Computed values

## tetragonal Mg2Zr (space group P4/nmm)
r2SCAN meta-GGA results
E_form: -0.01 eV/atom

## orthorhombic TiVSi4 (space group F222)
r2SCAN meta-GGA results
E_form: -0.48 eV/atom

## NaBaCoH6 (space group P4/nmm)
r2SCAN meta-GGA results
E_form: -0.42 eV/atom

## BaCaPd (space group Pnma)
r2SCAN meta-GGA results
E_form: -0.47 eV/atom

## cubic tellurium (Te) (space group Pm-3m)
r2SCAN+rVV10 results
E_form: 0.07 eV/atom
observed: Te (amorphous): formation enthalpy = 2.7 kcal/mol (298 K, relative to crystalline Te)

## orthorhombic KAlSn (space group Pnma)
r2SCAN meta-GGA results
E_form: -0.21 eV/atom

## orthorhombic lead chlorobromide (PbBrCl) (space group Pnma)
r2SCAN+rVV10 results
E_form: -1.24 eV/atom

## monoclinic CsB(OH)4·2H2O (space group C2)
r2SCAN meta-GGA results
E_form: -1.43 eV/atom

## tetradymite-type Hf2PTe2
r2SCAN+D4 results
E_form: -1.18 eV/atom

## tetragonal NaZn2Ga2 (space group I4/mmm)
r2SCAN meta-GGA results
E_form: -0.09 eV/atom

## rhombohedral NaLiNb2N4 (space group R-3m)
r2SCAN meta-GGA results
E_form: -1.04 eV/atom

## rhombohedral mercury(II) orthoborate (Hg3(BO3)2) (space group R-3c)
DFT (PBEsol) results
E_form: -1.33 eV/atom

## rhombohedral Ra3SnS4 (space group R3m)
r2SCAN+rVV10 results
E_form: -1.87 eV/atom

## tetragonal RbHgGeF6 (space group I4/mmm)
HSE06 hybrid DFT results
E_form: -2.34 eV/atom

## Li2AgSb (space group F-43m)
r2SCAN meta-GGA results
E_form: -0.51 eV/atom

## rhombohedral KAcO2 (space group R-3m)
r2SCAN+rVV10 results
E_form: -2.82 eV/atom

## orthorhombic Rb3Sn2F7 (space group Fmm2)
r2SCAN meta-GGA results
E_form: -2.67 eV/atom

## trigonal BaTaNbO6 (space group P3)
r2SCAN meta-GGA results
E_form: -3.19 eV/atom

## trigonal TlPt2S3 (space group P-3m1)
HSE06 hybrid DFT results
E_form: -0.56 eV/atom

## rhombohedral Nb2CCl2 (space group R-3m)
r2SCAN+rVV10 results
E_form: -1.16 eV/atom

## rhombohedral Li2AgBiSe3 (space group R3m)
r2SCAN+rVV10 results
E_form: -0.77 eV/atom

## orthorhombic YPtSi (space group Pnma), no spin
r2SCAN meta-GGA results
E_form: -1.28 eV/atom

## Na2Hg (space group P6/mmm)
r2SCAN meta-GGA results
E_form: -0.13 eV/atom

## NaLiSO4 (space group P31c)
r2SCAN meta-GGA results
E_form: -1.97 eV/atom

## tetragonal Ca6BiAsN2 (space group P4/mmm)
r2SCAN+rVV10 results
E_form: -1.29 eV/atom

## orthorhombic bismuth indate (BiInO3) (space group Pna21)
r2SCAN meta-GGA results
E_form: -1.54 eV/atom

## tetragonal LiTaN2 (space group I41/amd)
r2SCAN meta-GGA results
E_form: -1.28 eV/atom

## trigonal Sc2Ta4O2Se11 (space group P-3m1)
r2SCAN+rVV10 results
E_form: -1.31 eV/atom

## tetragonal Sc2AuSi2 (space group I4/mmm)
r2SCAN meta-GGA results
E_form: -0.50 eV/atom

## rhombohedral barium calcium tungstate (Ba2CaWO6) (space group R-3)
r2SCAN meta-GGA results
E_form: -3.07 eV/atom

## cubic Na2PdH6 (space group Fm-3m)
r2SCAN meta-GGA results
E_form: -0.24 eV/atom

## titania-II
r2SCAN+rVV10 results
E_form: -3.38 eV/atom
observed: TiO2 (phase not stated): formation enthalpy = -944.7 kJ/mol (298 K)